DFT results

Compound, Space group, System, Functional, Result
Fe2WCSn, #123, +1% biaxial strain in the (001) plane, mBEEF, net spin moment 0.8 μB per atom
Pt6Al8Si, R-3, -, PET-MAD-S 1.6 (machine-learned potential), elastic stiffness constant C44 78.28 GPa; VRH Poisson's ratio 0.281; longitudinal wave velocity of the polycrystalline aggregate 4.989 km/s; polycrystalline transverse sound velocity 2.751 km/s; Debye characteristic temperature from elastic data 363.1 K
HfScAl, #194, -, r2SCAN meta-GGA, elastic stiffness constant C33 168.4 GPa; elastic stiffness constant C44 55.88 GPa; VRH Poisson's ratio 0.298; longitudinal wave velocity of the polycrystalline aggregate 4.728 km/s; polycrystalline transverse sound velocity 2.535 km/s; Debye characteristic temperature from elastic data 308.8 K
LaPt2P, #65, -, DFT (PBEsol), formation enthalpy -1.1 eV/atom